Calculated properties

Calculations on a Zn atom (bonded to 4 O; 2.34 Å from the defect) at an O vacancy holding one H (charge -1; as H on metal; the missing O was bonded to 1 In and 2 Ga; nearest metals Ga at 1.5 Å, Zn at 1.6 Å, Zn at 2.3 Å, Ga at 2.5 Å and Ga at 3.0 Å) in glassy InGaZnO₄ with r2SCAN (remark: not checked against measurements; a learned potential made the glass; metals trap two of the electrons, and in HSE06 such forms are almost never as stable as charge +1; without the cell's charged background, about 0.2 eV higher per unit of positive charge; with the core hole its sign may differ) yield a Zn 1s XPS binding energy shift (initial-state approximation) referenced to the mean of all Zn sites in the defect-free film of 0.65 eV and a change in the atom's initial-state Zn 1s binding energy on introducing the defect of 0.27 eV.
With r2SCAN, we obtain for a Ga atom (bonded to 4 O; 3.29 Å from the defect) at interstitial H (charge -1; as a hydroxyl; nearest metals Ga at 2.6 Å, Ga at 2.6 Å, Ga at 2.8 Å, Ga at 2.9 Å and Ga at 3.1 Å) in glassy Ga₂O₃ (remark: not checked against measurements; a learned potential made the glass; metals trap two of the electrons, and in HSE06 such forms are almost never as stable as charge +1; includes a lasting rearrangement of the glass; without the cell's charged background, about 0.2 eV higher per unit of positive charge; with the core hole its sign may differ) a Ga 1s XPS binding energy shift (initial-state approximation) referenced to the mean of all Ga sites in the defect-free film of 0.58 eV and a change in the atom's initial-state Ga 1s binding energy on introducing the defect of -0.08 eV.
With ωB97M-V//ωB97X-D3(BJ), we obtain for gaseous AlCl(NiPr2) (name: chloro(diisopropylamido)aluminium) an aluminum 3s content of the orbital containing the added electron in the relaxed negative ion of 48 %, an aluminum 3p content of the orbital containing the added electron in the relaxed negative ion of 29 %, a chlorine 3p content of the orbital containing the added electron in the relaxed negative ion of 10 %, an excess-electron orbital weight outside the occupied free-atom shells (relaxed anion) of 4 % and a r_rms of the extra electron's orbital in the relaxed anion of 2.0 Å.
With rev-vdW-DF2, we obtain for the CH₃NH₂* → CH₃NH* + H* step on the Si-terminated PtSi(011) slab (axes b < a < c) a transition-state N–H bond length for the bond being broken of 1.49 Å, a ν_imag of the transition state (magnitude, slab frozen) of 1341 cm-1, a net Bader charge on the adsorbate in the activated complex of -0.48 e and a ZPE(TS) − ZPE(reactant state) of -0.21 eV.
Calculations on an O atom (bonded to 2 In, 1 Ga and 1 Zn; to 1 In, 1 Ga and 1 Zn without the defect; 2.54 Å from the defect) at an O vacancy holding one H (charge -1; as H on metal; the missing O was bonded to 1 In, 1 Ga and 1 Zn; nearest metals In at 2.2 Å, In at 2.6 Å, Ga at 3.3 Å, Zn at 3.6 Å and Ga at 3.8 Å) in a-InGaZnO (In:Ga:Zn = 2:1:1) with r2SCAN (remark: not checked against measurements; a learned potential made the glass; it may ionize in a larger cell; metals trap two of the electrons, and in HSE06 such forms are almost never as stable as charge +1; includes a lasting rearrangement of the glass; without the cell's charged background, about 0.2 eV higher per unit of positive charge; with the core hole its sign may differ) yield an O 1s XPS binding energy shift (initial-state approximation) referenced to the mean of all O sites in the defect-free film of -0.59 eV and a change in the atom's initial-state O 1s binding energy on introducing the defect of -0.11 eV.
With HSE06, we obtain for a P-for-C substitution next to a C-site vacancy (P_C–V_C) in 4H-silicon carbide (4H polytype, charge +2, spin 1/2, on the quasi-cubic site of C and the quasi-cubic site of C, about C1 symmetry, nucleus: P with 4 Si at 2.16 to 2.21 Å, part of the defect, 3.56 Å from the atom with the most spin) (remark: the isotropic part lacks core polarization) an isotropic hfcc a(³¹P) of -2.07 MHz and a dipolar ³¹P hyperfine coupling T (A∥ = A_iso + 2T) of 4.06 MHz.
With r²SCAN on r²SCAN+rVV10 geometries, we obtain for a surface Si atom (bonded to 3 O, and to O of the adsorbate; 1.5 Å below the adsorbate-free surface's top heavy atom) beside reacted BuPO3H2 (split into C4H10O3P (on Si) and H (on O)) on SiO₂ (amorphous, dried, strained and exposed Si, free OH: 1.4/nm²) (coverage 0.69 per nm²) (remark: one small patch, and a learned potential made the glass; the surface is metastable, as it has a lower form; other products may be lower) a Bader charge on Si in the ground state of 3.23 e and a Bader charge of Si with the core hole (hole charge included) of 3.50 e.
Calculations on LiAuSn (P63/mmc) (r2SCAN structure) with r²SCAN+SOC yield a G/A (ballistic) across (0001) of 0.576 ×10¹⁵ S/m², a G/A (ballistic) across (101̄0) of 0.473 ×10¹⁵ S/m², a G/A (ballistic) across (112̄0) of 0.470 ×10¹⁵ S/m² and a G/A (ballistic) across (101̄1) of 0.555 ×10¹⁵ S/m².
With CCSD(T)//ωB97X-D3(BJ), we obtain for dissociative electron ionisation of an isolated Ir(CO)(NH₃) molecule into Ir(NH₃)⁺, neutral CO and 2 outgoing electrons (remark: not checked against measurements) a thermodynamic energy threshold E_thr at 0 K of 10.39 eV.
With RPBE//rev-vdW-DF2, we obtain for AlH(CH₃)₂ on Al-terminated gamma-TiAl(110) (remark: the same calculation in rev-vdW-DF2 missed its lab check on binding energies) a harmonic-oscillator adsorption free energy at 10 Pa, 200 °C of 0.51 eV, a harmonic-oscillator adsorption free energy at 10 Pa, 300 °C of 0.78 eV and a harmonic-oscillator adsorption free energy at 10 Pa, 400 °C of 1.06 eV.
With rev-vdW-DF2//PBE0-D3(BJ), we obtain for the gas-phase reaction Al(CH3CH(CH2)CH3)F2 → Al(CH3)F2 + CH3CHCH2 (remark: the same calculation in ωB97M-V missed its lab check on main-group barriers) a ΔH‡(298 K), single step of 135.8 kJ mol⁻¹.
With r²SCAN+rVV10, we obtain for a full inhibitor layer of butanethiol (bound by BuSH → C4H9S* + ½ H2) on clean Co(0001) (1.47 nm² cell, 6.1 molecules per nm²) a mean interatomic distance of the S-Co bonds to the surface of 2.28 Å, a mean charge of a molecule's largest adsorbed fragment from Bader analysis of -0.45 e and a μ_cell(inhibited) − μ_cell(uninhibited), positive for the positive end outward of 1.66 e Å.
With LAK ΔSCF on r²SCAN geometries, we obtain for an O atom (bonded to 3 Ti at 1.99 to 2.13 Å and 1 Zr at 2.03 Å; 1.1 Å outside the electrode's outer plane that the polarization points towards) in a stack of o-Hf₀.₅Zr₀.₅O₂ layer with a TiN(111) electrode on each side (remark: atoms' shifts narrowly missed their lab check; one small model of the interface; the stack's own moments are left out; the shift's zero is unsure by a few tenths of an eV) an O 1s XPS chemical shift referenced to the mean line of atoms 3 to 5.5 Å from the metal in orthorhombic Hf₀.₅Zr₀.₅O₂ of -0.50 eV.
With rev-vdW-DF2, we obtain for the dissociation of BN(C(CH₃)(NCH₃))(CH₃)* into Me-amd* and B* on the Ni(111) surface (Me-amd: N,N'-dimethylacetamidinate) (remark: this method missed its lab check) an activation energy (E_a) relative to the adsorbed reactant state of 1.74 eV.
Calculations on a surface Ni atom (bonded to H and 4 Si, and to Si of the adsorbate; 0.2 Å above the adsorbate-free surface's top heavy atom; one of 2 alike) beside intact adsorbed trisilylamine on bare Pnma-NiSi(010) (shortest cell edge along b) (coverage 0.89 per nm²) with PBEsol ΔSCF on r²SCAN+rVV10 geometries (remark: its lab check passed, but had no case like this; the thin slab distorts; the surface is metastable, as it has a lower form; partly dissociated, with a bond stretched by over 18%; its calibration, in a metal, may not carry over; at best metastable, as a reacted form is lower) yield a Ni 2p3/2 BE (vs. E_F, one-point calibration to experiment) of 853.67 eV.
With HSE06, we obtain for wurtzite ZnO containing 25 at.% calcium relative to total cations (stress-free, one quasi-random Zn36Ca12O48 cell) (remark: not checked against measurements) an electromechanical coupling factor kt² of 17.5 %.
Calculations on the reaction Al(CH₃)₂Cl* + TaI₅* → Al(CH₃)₂ClI* + TaI₄* on the Al-terminated Al₃Ta(110) surface with r²SCAN+rVV10//rev-vdW-DF2 (remark: this method puts whole depositions too far uphill) yield a ΔE_rxn (species adsorbed separately) of -0.73 eV.
Calculations on the isolated neutral He–Cl diatomic system (lowest electronic state found, head-on collision, by centre-of-mass energy) with scalar-relativistic Hartree-Fock (remark: not checked against measurements) yield a r_min(E = 1000 eV) of 0.1832 Å and a r_min(E = 3000 eV) of 0.0928 Å.
With r²SCAN+rVV10, we obtain for a Cl atom (in Cl3Si; bonded to Si; one of 2 alike) of reacted SiCl4 (split into Cl3Si (on Al) and Cl (on Al)) on clean Al(111) (coverage 0.91 per nm²) (remark: other products may be lower) a length of the Cl–Si bond of 2.06 Å and a height relative to the topmost heavy atom of the surface before adsorption of 3.8 Å.
Calculations on butanethiol adsorbed on wurtzite-phase ZnO(0001) hydroxylated to a coverage of 5.6 bridge-bonded OH per nm² (1.08 nm² cell, gas at 10 Pa) with transition-state theory on r²SCAN+rVV10 (remark: not checked against measurements; includes a rearrangement of the surface; the polar slab has an unscreened field) yield a log10 of the equilibrium fractional coverage of the molecular (non-dissociated) precursor state at 250 °C, ignoring its reactions of -4.7.
With r²SCAN+rVV10, we obtain for the etch step HF(g) → F (on 1 Ir) + H (on 1 O) (HF splitting its H-F bond, starting over Ir and O) on Ir(111), with a quarter layer of O in fcc hollows (2×2) (1.02 nm² cell) a net Bader charge on the reacting Ir atom at the saddle point of 0.14 e, a net Bader charge on the reacting O atom at the saddle point of -0.93 e, a net Bader charge on the reacting F atom at the saddle point of -0.69 e and a net Bader charge on the reacting H atom at the saddle point of 0.70 e.
Calculations on F adsorbed on clean Cu(110), coverage 22.3 nm⁻² (0.72 nm² cell) with r²SCAN+rVV10 (remark: a rebuilt layer, which a real surface needn't reach; this method missed its lab check on level shifts) yield a vacuum level relative to the Fermi level of 6.46 eV and a work function shift with respect to the unmodified surface of 1.91 eV.
Calculations on cyclo[C(CHCH2)CHCHCHCHCH] adsorbed on Ru(0001) with rev-vdW-DF2 yield a shortest C–Ru bond length between adsorbate and surface of 2.14 Å and a longest C-C bond length in the adsorbate of 1.46 Å.
With transition-state theory on optB88-vdW//r²SCAN+rVV10, we obtain for (cyclopentadienyl)tris(dimethylamido)hafnium adsorbed on a full inhibitor layer of trimethoxy(propyl)silane (bound by Si(nPr)(OMe)3 + H* → SiC5H13O2* + CH4O; 2.5 per nm²) on a-HfO₂ (6.7 OH/nm²) (1.19 nm² cell, gas at 10 Pa) (remark: not checked against measurements; one patch of a glass that a learned potential made; with estimated vibrations) a log10 of the equilibrium fractional coverage of the molecular (non-dissociated) precursor state at 250 °C, ignoring its reactions of -7.2.